DFT results

Within r²SCAN, tetragonal Nb₄VBeZn₂ (I4/mcm) is found to have a maximum on-site magnetic moment of 1.24 μ_B, a J_s of 0.00 T, an abs(P(E_F)) of 0.00 % and an energy gain of the FM state over the most stable alternative spin configuration of -59 meV per magnetic atom.

Within r²SCAN, tetragonal Sr₂HfO₄ (P4₂/ncm) is found to have a shear modulus of elasticity of 64 GPa and a modulus of elasticity of 165 GPa.

orthorhombic ZnCoS₂(110) surface (Pmc2₁) was studied in r²SCAN, where its surface energy σ equals 0.65 J/m^2.

Within r²SCAN, CoNiB2 (Amm2) is found to have a formation energy per atom of -0.25 eV per atom.

Within PBEsol, TaNb2N4 (I4/mmm) is found to have a formation energy per atom of -1.17 eV per atom.

cubic BAsO₃ (Pa-3) was studied in r²SCAN, where its volumetric mass density equals 3.72 g/cm3 and its cohesive energy per atom equals 5.39 eV per atom.

tetragonal YCu₂Si₂ (I4/mmm) (spin-orbit: if heavy) was studied in r²SCAN, where its phonon-limited resistivity at 300 K along the most conductive direction (r2SCAN, with any spin-orbit correction) equals 9.27 uOhm cm, its r2SCAN electrical resistivity anisotropy ratio (max/min, including any SOC correction) equals 1.07, its phonon-limited resistivity at 77 K from the Ziman formula (r2SCAN, including any spin-orbit correction) equals 1.22 uOhm cm, its d ln ρ_e-ph/dT at T = 300 K (r2SCAN, SOC-corrected where applicable) equals 0.388 % per K, its Drude relaxation time at 300 K (r2SCAN, with any spin-orbit correction) equals 19.4 fs and its plasma energy ħω_p calculated with r2SCAN, including any SOC shift equals 5.10 eV.

TlBi (P63/mmc) was studied in LDA, where its shear modulus of elasticity equals 8 GPa and its modulus of elasticity equals 24 GPa.

Within HSE06 with spin-orbit coupling where it matters, at 300 K, hexagonal ScIn₅Se₃S₆ (P6₃cm) (carriers: electrons) is found to have a conduction-band DOS effective mass from HSE06 of 1.47 mₑ.

Within r²SCAN, trigonal Ag₆Al₇O₁₂ (P-31m) is found to have a volumetric mass density of 6.39 g/cm3, an energy relative to the most stable decomposition products of 86 meV/atom, a cohesive energy per atom of 5.34 eV per atom and a density of states at the Fermi level of 0.04 per eV per atom.

Pt3Zn2Ga (P4/mmm) was studied in optB86b-vdW, where its magnetic moment equals 0.00 μ_B/atom.

Zn2SbI (I-42d) (temperature: 300) was studied in Boltzmann equation in PET-MAD, on a structure that the potential relaxed and DFT didn't, where its direction-averaged lattice thermal conductivity at 300 K from the phonon BTE with a machine-learning interatomic potential equals 0.97 W/(m·K), its BTE-calculated κ_latt in the direction of easiest heat flow at 300 K (ML interatomic potential) equals 0.98 W/(m·K), its smallest principal value of the MLIP-based BTE lattice thermal conductivity tensor at 300 K equals 0.95 W/(m·K), its κ_L,max/κ_L,min at 300 K (MLIP, BTE) equals 1.03, its mean phonon thermal conductivity κ_ph at 300 K for isotopically pure material (Boltzmann transport, machine-learned force field) equals 0.98 W/(m·K) and its mean frequency-normalised phonon linewidth at 300 K from MLIP-based Boltzmann transport equals 5.80 %.